| Formula | Symmetry | Method | Density [g/cm³] | Mean distance to the nearest neighbour [Å] | Lattice constant a [Å] | Lattice constant c [Å] | Mean distance from the Au site to its 5 nearest neighbours [Å] |
|---|---|---|---|---|---|---|---|
| tetragonal SrAu2GaAl | I-4m2, No. 119 | DFT-r2SCAN | 8.905 | 2.756 | 4.374 | 11.27 | 2.644 |